First-principles data

O-deficient site (V_O) with added F close to the a-La<sub>2</sub>O<sub>3</sub>/a-SiO<sub>2</sub> interface (1.8 Å from interface 1 on the amorphous La<sub>2</sub>O<sub>3</sub> side) was studied in HISS (remark: one site in one model; a metastable level in HSE06; the glass itself may hold the carrier; includes a wider rearrangement of the stack; the same calculation in HSE06 missed its lab check), where its (+1/0) charge transition level above the VBM of amorphous La<sub>2</sub>O<sub>3</sub> equals 4.86 eV.